PET-OMat-S (machine-learned potential) run on Ti7HfB4N4 in Cm, monoclinic finished: lowest zone-center optical phonon frequency (negative if imaginary) = 153.9 1/cm
MACE-MPA-0 (machine-learned potential) run on In5P2N2Sb in C2 finished: lowest zone-center optical phonon frequency (negative if imaginary) = 59.32 1/cm
PBEsol run on MnTi7Ta4Hf4 in P-43m, cubic finished: lowest zone-center optical phonon frequency (negative if imaginary) = -80.71 1/cm
MACE-MPA-0 (machine-learned potential) run on RuCoYGe2 in I-4m2, tetragonal finished: lowest zone-center optical phonon frequency (negative if imaginary) = 74.74 1/cm
HSE06+D3 run on CS2 in P42/mnm, tetragonal, under an applied pressure of 0.5 GPa finished: lowest zone-center optical phonon frequency (negative if imaginary) = 46.87 1/cm
PET-MAD-S 1.6+D3(BJ) (machine-learned potential) run on CaK2Cl4 in I4/mmm, tetragonal finished: lowest zone-center optical phonon frequency (negative if imaginary) = -38.03 1/cm
PET-OMat-S (machine-learned potential) run on Mo6RuNb in P4/mmm, tetragonal finished: lowest zone-center optical phonon frequency (negative if imaginary) = 78.32 1/cm
MACE-MPA-0 (machine-learned potential) run on Ga2InY2Sb5 in I4mm, tetragonal finished: lowest zone-center optical phonon frequency (negative if imaginary) = -38.14 1/cm